PBE predicts that C-type yttrium sesquioxide has a theoretical widest band gap in the vicinity of the Fermi level of 4.176 eV and a theoretical E$_{LUMO}$ − E$_{HOMO}$ of 4.176 eV. When it is measured, the band gap is 5.6 eV (cubic).
PBE gives Ti$_{3}$CN$_{2}$ in P$\bar{3}$m1, no. 164 a DOS near E$_{F}$ (about ±0.4 eV) of 0.371 states/eV per atom.
PBE gives the neutral O vacancy in nickelous oxide in R$\bar{3}$m, no. 166 (28-site supercell) a mean outward displacement of first-shell atoms from the defect site of -0.114 Å and a displacement d$_{max}$ of the most displaced host atom of 0.120 Å.
PBE0@PBE predicts that CdYCsN$_{2}$ in P$\bar{4}$m2, no. 115 has a theoretical energy band gap of 1.76 eV.